DFT results

the polar Pca2₁ phase of HfO2 with 3.12 cat.% Ca and compensating vacancies on 1.56% of O sites ((001) film, εxx = εyy = +1%, single SQS cell (Hf31CaO63)) was studied in r²SCAN+rVV10, where its calculated density equals 10.122 g/cm^3 and its effective polar phonon frequency equals 296 1/cm.
An In atom (neighbours O at 2.07, 2.10, 2.13, 2.16 and 2.32 Å; nearest metal Zn at 2.97 Å; 4.09 Å from the defect) at an O vacancy holding two H (charge +1; as one H on metal and a hydroxyl; the missing O was bonded to 1 In, 1 Ga and 1 Zn; nearest metals Ga at 1.7 Å, Zn at 2.0 Å, Zn at 2.9 Å, In at 3.0 Å and In at 3.6 Å) in low-density non-crystalline InGaZnO4 (mass density 5.24 g/cm³) was studied in r²SCAN (remark: not checked against measurements; a learned potential made the glass; this method's Ga and In couplings were 30 to 70% too small in two measured radicals; the isotropic part lacks core polarization), where its isotropic part of the ¹¹⁵In hyperfine tensor equals 268 MHz, its A_min(¹¹⁵In) (hyperfine principal value of smallest magnitude) equals 264 MHz, its principal value of A(¹¹⁵In) with the second-largest magnitude equals 264 MHz and its largest-magnitude eigenvalue of the In-115 hyperfine matrix equals 275 MHz.
Within RPBE on r²SCAN geometries, an K atom occupying an Ti site in amorphous Ti42C17N41 (mean of the per-site values) (remark: not checked against measurements; a learned potential made the glass; some hops differ from the host atom's; only 1 site gave a value; sites were chosen for an easy hop of the host's atom) is found to have a ΔEa vs Ti self-diffusion, vacancy hop (barrier difference − binding) of -1.00 eV.
Within r²SCAN, the 10 O atoms (those within 4 Å of the defect) at an O vacancy (charge +2; the missing O was bonded to 1 In and 3 Zn; nearest metals Zn at 2.2 Å, Zn at 2.6 Å, In at 2.7 Å, Zn at 2.7 Å and Zn at 3.3 Å) in amorphous In-Ga-Zn oxide (In:Ga:Zn = 3:1:1) (remark: not checked against measurements; a learned potential made the glass; without the cell's charged background, about 0.2 eV higher per unit of positive charge) is found to have a mean initial-state ΔEB(O 1s) relative to the same atoms with no defect of 0.15 eV.
Within r²SCAN+rVV10, polar orthorhombic (Pca21) HfO2 with Ce on 6.25% of the cation sites ((111) film at -2% biaxial strain, one quasi-random Hf30Ce2O64 cell) is found to have a volume per cation site of 32.87 Å^3, a mean polar shift of the anions from ideal fluorite positions of 0.288 Å and a mean in-plane stress (tensile positive) of -8.4 GPa.
Within transition-state theory on optB88-vdW//r²SCAN+rVV10, RuO4 adsorbed on a full inhibitor layer of trichloro(propyl)silane (bound by Si(nPr)Cl3 → SiC3H7Cl2* + Cl*; 2.0 per nm²) on clean (111) facet of Cu (surface cell area 1.48 nm², p = 10 Pa) (remark: not checked against measurements; it binds more strongly between the inhibitors; with estimated vibrations) is found to have a log10 of the equilibrium fractional coverage of the molecular (non-dissociated) precursor state at 250 °C, ignoring its reactions of -5.6.
Within r²SCAN, a Si dangling bond (backed by two Si and one O) with added Br near the interface of HfO2/SiO2 on Si(001) (depth 0.6 Å in the Si, upper (001) face against SiO2, interface 1) (remark: one site in one model; the site was built around H, so may be tight; a lower structure may be missing; not checked against measurements) is found to have a dissociation energy for release of a free Br atom, defect charge q = 0 in both initial and final states of 3.17 eV, a binding energy relative to an isolated Br atom with the Fermi level at the Si valence band maximum (positive = bound) of 3.06 eV, a binding energy Eb with respect to a free Br atom (EF at Si mid-gap, Eb > 0 if bound) of 3.17 eV and a binding energy referenced to a single Br atom in vacuum (n-type limit with EF at the Si CBM, positive for exothermic binding) of 3.17 eV.
Within HSE06 ΔSCF on r²SCAN geometries, an interstitial H atom adjacent to Zn substituting for Ga (H_i–Zn_Ga) in β-Ga2O3 (C2/m, monoclinic) (charge 0, on the Ga site with 4 O at 1.84 to 1.87 Å, atom: Zn with 4 O at 1.87 to 2.05 Å, part of the defect) (remark: such values missed their lab check, which had only other elements) is found to have a Zn 2p BE shift referenced to the zinc-on-gallium defect with charge -1 of 0.82 eV.
Within LAK on r²SCAN geometries, a Zn atom (bonded to 4 O at 1.94 to 2.03 Å) in gallium zinc oxide (amorphous, 1 Ga per 1 Zn) (quenched structure 1, no defects) (remark: such values missed their lab check; a learned potential made the glass; the sign means little, as η is near 1) is found to have a nuclear quadrupole coupling constant C_Q of ⁶⁷Zn of -17.5 MHz.
Sc(cyclo[C(CH2)CHCHCHCH])(MeCp)2 adsorbed on Al/Sc-terminated Al3Sc(111) was studied in rev-vdW-DF2 (remark: a bond is so stretched that an adsorbate may be little more than its pieces), where its maximum Sc-C bond length within the adsorbate equals 2.78 Å and its maximum Sc-H bond length within the adsorbate equals 2.25 Å.
A self-supporting film (orientation (110), thickness 0.84 nm) of RuAl (Pm-3m, cubic) (thickness of 4 atomic planes) was studied in PBEsol on rescaled r²SCAN geometries (remark: this method missed its lab check on elements' work functions), where its electron work function equals 4.79 eV.
a C dangling bond back-bonded to three Si atoms near the SiO2/4H-SiC(11-20) interface (0.8 Å into the 4H-SiC from interface 1, total charge 0, reaction: C• + H2 → C-H + H) was studied in LC-ωPBE (remark: one path at one site in one model; the same calculation in HSE06 missed its lab check), where its EIS − E(DB⁰) − E(H2, gas) equals 0.26 eV, its ΔETS vs. DB⁰ + H2(g) equals 0.68 eV, its EFS − E(DB⁰) − E(H2, gas) equals 0.05 eV and its energy of the separated products relative to the separated reactants equals -0.02 eV.
The (112) surface plane of CoSi2 (CaF₂ structure, non-reconstructed, cut off-axis from (111), complete Si–Co–Si sandwich atop each terrace, step-edge termination of minimum PBEsol energy midway between the Si-rich and Co-rich limits, fewest neighbors on Si (5), 1 more Si per edge repeat than bulk and terraces account for) was studied in PBEsol (remark: not checked against measurements), where its vacuum work function equals 4.82 eV.
The nearest metal to an H on metal at an O vacancy holding one H (charge +1) in amorphous multicomponent oxide with In, Ga and Zn cations in a mole ratio of 1:1:2 was studied in r²SCAN (remark: such values missed their lab check; a learned potential made the glass; some sites include a lasting rearrangement of the glass), where its mean absolute ⁶⁷Zn quadrupolar coupling constant C_Q over 9 sites where that atom is Zn equals 24.4 MHz, its ⁶⁷Zn C_Q magnitude (min of 9 Zn sites) equals 19.5 MHz, its maximum absolute nuclear quadrupole coupling constant C_Q of zinc-67 among 9 sites where that atom is zinc equals 40.1 MHz, its spread (1 s.d.) in the absolute value of the nuclear quadrupole coupling constant C_Q of ⁶⁷Zn among 9 sites where the atom is zinc equals 7.3 MHz, its ⁷¹Ga QCC magnitude (C_Q), avg. of 5 sites where the metal is Ga equals 15.3 MHz and its ⁷¹Ga nuclear quadrupole coupling constant C_Q (smallest absolute value, 5 sites with Ga in that position) equals 12.1 MHz.
one added water molecule (whole or as two hydroxyls) in amorphous In-Ga-Zn oxide (In:Ga:Zn = 1:2:1) (at a site beside a void where it rests at charge 0 as two hydroxyls, with O bonded to Ga at 1.92 Å, Ga at 2.03 Å, and O bonded to Ga at 1.92 Å, Ga at 2.03 Å, Fermi level at the conduction band minimum, against water vapour) was studied in DD-PBE0 (remark: a learned potential made the glass; not checked against measurements, and a related check on crystals missed; without dispersion; one site in one model; includes a lasting rearrangement of the glass), where its E^f (q = 0) equals -0.90 eV.
ZrO2 with the monoclinic P21/c structure, Mg acceptors on 3.12% of the cation sublattice, O-site vacancies (1.56%) providing charge compensation (epitaxially strained to the (111) plane of the polar phase at +2% biaxial strain, in its own lowest-energy orientation, single Zr31MgO63 SQS) was studied in LDA (remark: not checked against measurements), where its total energy difference with respect to the Pca2_1 ferroelectric film equals -10.7 meV per formula unit.